DFT results

compound & symmetry & case & theory & result & measured \\
\hline
Bi2Sc3SbO12 & P-1 & - & r2SCAN+rVV10 & atomic volume 12.3 A^3/atom & - \\
(001)-oriented TiVO4 surface & #25 & - & r2SCAN+rVV10 & surface energy 0.22 J m-2 & - \\
AgInHfS4 & P4122 & (112) surface & the study of adsorption in HSE06+D4 (starting from r2SCAN+rVV10's structures) & CO adsorption energy (HSE06+D4) -0.71 eV & - \\
Ag2Hg2SiSe3S2 & #5 & - & r2SCAN & atomic volume 25.0 A^3/atom & - \\
Y2Se3 & #71 & - & r2SCAN & crystallographic density D_x 4.69 g/cc; signed distance to the hull of all other phases (positive above) 12 meV atom⁻¹; atomisation energy per atom 5.36 eV/atom & Y2Se3 (Fddd): density 5.13 g/cm³ \\
ZrTaSi2PS & #129 & - & r2SCAN & atomic volume 16.1 A^3/atom & - \\
(10-13)-oriented LiScTe2 surface & #164 & - & r2SCAN & surface energy 0.38 J m-2 & - \\
CsZnI3 & #36 & - & HSE06 & theoretical smallest valence-to-conduction band separation at the same k-point 4.09 eV; theoretical energy gap including spin-orbit interaction 3.78 eV & - \\
Ca4Zn2As2Te3 & P-3m1 & - & r2SCAN+rVV10 & atomic volume 26.5 A^3/atom & - \\
Ni3Be2 & I4/mmm & (001) surface & r2SCAN & r2SCAN energy change on adsorption of H2O without dissociation -0.61 eV & - \\
Zn2P2Se6 & #15 & - & r2SCAN+U+rVV10 & magnetic moment 0.00 Bohr magnetons per atom & - \\
Ti6PdZn & P4mm & - & r2SCAN+rVV10 & magnetic moment 0.00 Bohr magnetons per atom & - \\